Calculated properties

1. CH3O adsorbed on Rh(211) precovered with 1.7 acac per nm², 1.78 nm² cell, acac: acetylacetonate: r²SCAN+rVV10//rev-vdW-DF2 (remark: the same calculation in rev-vdW-DF2 missed its lab check on clean surfaces; the slab's lower magnetic state isn't used; the clean surface's cell may differ in width) change in adsorption energy from the clean surface (positive if weaker) 0.00 eV